formula  case  functional  remark  result
amorphous Si3N4 with 4.3 NH2 and 4.3 NH per nm²  reaction Ru(tmm)(CO)3 → Ru(tmm)(CO)2* + CO (Ru(tmm)(CO)3 = tricarbonyl(trimethylenemethane)ruthenium) at a full inhibitor layer of pinacolborane (bound by HBpin + H* → BC6H12O2* + H2; 1.7 per nm²), 1.16 nm² cell  r2SCAN+rVV10  not checked against measurements; from a constrained structure, not a true saddle; its edge-sharing tetrahedra may be unusually reactive; one patch of a glass that a learned potential made; the constraint may raise the top; the slab has a lower form  transition-state energy (relative to the separated reactants) 2.48 eV; activation barrier (from the adsorbed state) 3.04 eV; shift of the transition-state energy by the inhibitor (inhibited less uninhibited surface, each at its best site) 1.56 eV
clean TiN(100)  inhibitor layer of acetone (bound by acetone → C3H5O* + ½ H2), 1.78 nm² periodic slab, molecular surface concentration 0.6 nm⁻²  r2SCAN+rVV10  -  mean length of the C-Ti bonds to the surface 2.52 Å; mean length of the O-Ti bonds to the surface 2.01 Å; mean Bader charge of a molecule's largest adsorbed fragment -0.69 e; change in the cell's dipole moment from the uninhibited surface (positive if its positive end points outward) -0.15 e Å
a-HfO2 with a surface OH coverage of 6.7 per nm²  reaction O-H* + GeCl4 → O-GeCl3* + HCl, lateral cell area: 1.19 nm²  optB88-vdW//r2SCAN+rVV10  not checked against measurements; one patch of a glass that a learned potential made  reaction energy (from the separated reactants to the adsorbed products) -0.81 eV; reaction energy (from the separated reactants to the separated products) -0.42 eV; desorption energy of the gaseous product 0.38 eV
amorphous MoO3, OH coverage 4.1 nm⁻² (native MoOx model)  MoO2Cl2 adsorbed on a full inhibitor layer of acetic acid (bound by AcOH + OH* → C2H3O2* + H2O; 4.1 per nm²), lateral cell area: 1.46 nm²  transition-state theory on ωB97M-V//r2SCAN+rVV10  not checked against measurements; a structure isn't fully relaxed; one patch of a glass that a learned potential made; the reference layer relaxed to a lower form; with estimated vibrations  Arrhenius activation energy of molecular desorption (400 °C) 0.72 eV; log10 of the rate constant of molecular desorption in s⁻¹ (250 °C) 11.1; log10 of the rate constant of molecular desorption in s⁻¹ (400 °C) 12.7
amorphous SiO2 with 4.1 OH per nm²  reaction C5H10F3OSi* + H* → C5H11F3OSi at a full inhibitor layer of (dimethylamino)dimethyl(3,3,3-trifluoropropyl)silane (bound by SiMe2(C2H4CF3)(NMe2) + H* → SiC5H10F3* + C2H7N; 2.1 per nm²), 1.45 nm² cell  transition-state theory on rev-vdW-DF2//r2SCAN+rVV10  r2SCAN+rVV10 missed its lab check on layers' densities and losses; one patch of a glass that a learned potential made; the reference surface relaxed to a lower form; the slab has a lower form  Arrhenius activation energy of desorption of the gaseous product (250 °C) 0.68 eV; log10 of the rate constant of desorption of the gaseous product in s⁻¹ (250 °C) 11.3
product state of O-H* + Ru(EtCp)(dmpd) → O-Ru(EtCp)* + Hdmpd on a-Ta2O5 at 4.7 OH nm⁻²  H2 adsorbed, lateral cell area: 1.27 nm²  ωB97M-V//r2SCAN+rVV10  not checked against measurements; a bond of the adsorbed molecule is much longer than in the gas; one patch of a glass that a learned potential made; the precursor's own reaction is doubtful; the slab has a lower form  molecular adsorption energy (negative if bound) -0.55 eV
clean TiSi2(001) with the C54 structure  reaction Hf(MeCp)2Me(OMe) → C14H19HfO* + H* (by C-H scission; Hf(MeCp)2Me(OMe) = methoxo(methyl)bis(methylcyclopentadienyl)hafnium), 1.57 nm² periodic slab, gas held at 10 Pa  transition-state theory on rev-vdW-DF2//r2SCAN+rVV10  this method missed its lab check on sticking probabilities; a lower, reacted state exists; assumes that the H is carried off; the saddle may be that of another motion; the slab has a lower form; with estimated vibrations  log10 of the net rate per site in s⁻¹, ignoring competing reactions (150 °C) 4.1; log10 of the net rate per site in s⁻¹, ignoring competing reactions (250 °C) 4.1; log10 of the net rate per site in s⁻¹, ignoring competing reactions (350 °C) 4.0; log10 of the net rate per site in s⁻¹, ignoring competing reactions (450 °C) 4.0
bare copper(111)  reaction [C2H3O2]* + Ru(chd)(CO)3 → [C2H3O2]Ru(chd)(CO)2* + CO (Ru(chd)(CO)3 = tricarbonyl(1,3-cyclohexadiene)ruthenium) at a full inhibitor layer of acetic acid (bound by AcOH → C2H3O2* + ½ H2; 6.7 per nm²), lateral cell area: 1.48 nm²  optB88-vdW//r2SCAN+rVV10  not checked against measurements; an unconfirmed saddle  transition-state energy (relative to the separated reactants) 1.51 eV; activation barrier (from the adsorbed state) 2.02 eV
bare tungsten(110)  tricarbonyl(cycloheptatriene)molybdenum adsorbed on a full inhibitor layer of aniline (bound by aniline → C6H6N* + ½ H2; 2.7 per nm²), lateral cell area: 1.48 nm²  optB88-vdW//r2SCAN+rVV10  not checked against measurements  molecular adsorption energy (negative if bound) -0.88 eV
amorphous TiO2 with 4.1 OH per nm², carrying the product of O-H* + Ru(dmpd)2 → O-Ru(dmpd)* + Hdmpd  H2 adsorbed, 1.46 nm² cell  HSE06-D3(BJ)//r2SCAN+rVV10  not checked against measurements; one patch of a glass that a learned potential made; the precursor's own reaction is doubtful  molecular adsorption energy (negative if bound) -0.54 eV
2×1 reconstruction of the Si0.5Ge0.5 (100) surface terminated with one hydrogen per dimerized atom  reaction Ge-H* + B2H6 → Ge-B2H5* + H2, lateral cell area: 1.22 nm²  ωB97M-V//r2SCAN+rVV10 with a CCSD(T) cluster correction  not checked against measurements; one random arrangement of the alloy; other bonds change too  reaction energy (from the separated reactants to the adsorbed products) -0.08 eV; reaction energy (from the separated reactants to the separated products) -0.02 eV; desorption energy of the gaseous product 0.06 eV
bare ruthenium(0001)  reaction [C6H6N]* + Hf(MeCp)2Me2 → Me* + [C6H6N]Hf(MeCp)2Me* (Hf(MeCp)2Me2 = dimethylbis(methylcyclopentadienyl)hafnium) at a full inhibitor layer of aniline (bound by aniline → C6H6N* + ½ H2; 1.9 per nm²), less one molecule per cell,, lateral cell area: 1.57 nm²  r2SCAN+rVV10  not checked against measurements; from a constrained structure, not a true saddle; the true top may be higher  transition-state energy (relative to the separated reactants) -1.18 eV
bare cubic TaN(100), distorted  reaction C2H3O2* → C2H3O* + O* at a full inhibitor layer of acetic acid (bound by AcOH → C2H3O2* + ½ H2; 5.2 per nm²), lateral cell area: 1.54 nm²  rev-vdW-DF2//r2SCAN+rVV10  r2SCAN+rVV10 missed its lab check on layers' densities and losses; the ideal slab's distortion is peculiar to this cell; the products may lie far above their lowest places  reaction energy (to the adsorbed products) 1.76 eV
a-Al2O3 with a surface OH coverage of 7.2 per nm²  bis(acetylacetonato)dioxomolybdenum adsorbed on a full inhibitor layer of bis(dimethylamino)dimethylsilane (bound by SiMe2(NMe2)2 + H* → SiC4H12N* + C2H7N; 1.8 per nm²), less one molecule per cell,, 1.11 nm² periodic slab, gas held at 10 Pa  transition-state theory on ωB97M-V//r2SCAN+rVV10  not checked against measurements; crowded by its periodic images; one patch of a glass that a learned potential made; the slab has a lower form; with estimated vibrations  log10 of the equilibrium fractional coverage by the intact molecule, ignoring reactions (250 °C) 0.0
bare Mo(110)  reaction MoF6 → MoF5* + F* at a full inhibitor layer of butanal (bound by butanal → C4H7O* + ½ H2; 5.9 per nm²), 1.54 nm² cell, gas at 10 Pa  transition-state theory on r2SCAN+rVV10  not checked against measurements; each molecule is taken to wait as the bound ion; from a constrained structure, not a true saddle; the adsorbed precursor is ionized, so this holds only at about one per cell; the inhibitors move aside, over an unknown barrier; the top may be a constrained point on the way into the layer; with estimated vibrations  Arrhenius activation energy of the reaction from the adsorbed state (400 °C) 1.49 eV; log10 of the prefactor of the reaction from the adsorbed state in s⁻¹ (400 °C) 12.2; log10 of the rate constant of the reaction from the adsorbed state in s⁻¹ (400 °C) 1.0; log10 of the forward rate per site in s⁻¹, ignoring the reverse reaction (400 °C) 0.9
hydroxylated wurtzite ZnO(0001), with 5.6 bridging OH per nm²  reaction Ru(dmbd)(CO)3 → Ru(dmbd)(CO)2* + CO (Ru(dmbd)(CO)3 = tricarbonyl(2,3-dimethylbutadiene)ruthenium), 1.08 nm² cell  rev-vdW-DF2//r2SCAN+rVV10  not checked against measurements; the polar slab has an unscreened field  reaction energy (from the separated reactants to the adsorbed products) 0.24 eV; reaction energy (from the separated reactants to the separated products) 0.46 eV; desorption energy of the gaseous product 0.22 eV
amorphous WO3 with 4.1 OH per nm² (a model of tungsten's native oxide), carrying the product of MoF6 → MoF5* + F*  reaction MoF5* + H2 → MoHF4* + HF, 1.46 nm² periodic slab, gas held at 10 Pa  transition-state theory on optB88-vdW//r2SCAN+rVV10  not checked against measurements; a higher saddle may lie on the way; an unconfirmed saddle; one patch of a glass that a learned potential made; the precursor's own reaction is doubtful  Arrhenius activation energy of the reaction from the adsorbed state (250 °C) 1.72 eV; log10 of the rate constant of the reaction from the adsorbed state in s⁻¹ (250 °C) -6.0; log10 of the reaction probability per collision (250 °C) -18.9
GaN(0001) surface terminated by OH on three quarters of the top Ga and by H2O on the remaining quarter  reaction O-H* + Ru(tmm)(CO)3 → O-Ru(CO)3(tmm·H)* (Ru(tmm)(CO)3 = tricarbonyl(trimethylenemethane)ruthenium), 1.05 nm² periodic slab, gas held at 10 Pa  transition-state theory on rev-vdW-DF2//r2SCAN+rVV10  this method missed its lab check on sticking probabilities; includes a surface proton's move; other bonds change too; the polar slab has an unscreened field; the slab has a lower form; with estimated vibrations  log10 of the reverse rate constant in s⁻¹ (250 °C) 6.6
silicon (100)-(2×1) surface in which every dimer carries one OH group and one hydrogen atom (OH always on the same side of the row)  reaction O-H* + Hf(MeCp)2Me(OMe) → O-Hf(MeCp)2(OMe)* + CH4 (Hf(MeCp)2Me(OMe) = methoxo(methyl)bis(methylcyclopentadienyl)hafnium), lateral cell area: 1.18 nm²  r2SCAN+rVV10  -  length of the new Hf-O bond in the product 1.97 Å
bare Rh(111)  reaction [C4H9S]* + Ru(EtCp)2 → EtCp* + [C4H9S]Ru(EtCp) (Ru(EtCp)2 = bis(ethylcyclopentadienyl)ruthenium) at a full inhibitor layer of butanethiol (bound by BuSH → C4H9S* + ½ H2; 7.0 per nm²), less one molecule per cell,, 0.99 nm² cell  optB88-vdW//r2SCAN+rVV10  not checked against measurements; an inhibitor lifts off the surface, over an unknown barrier; from a constrained structure, not a true saddle; its electronic state is in doubt; r2SCAN+rVV10's magnetism here may be an artefact; the reference layer relaxed to a lower form  transition-state energy (relative to the separated reactants) 6.27 eV; activation barrier (from the adsorbed state) 7.20 eV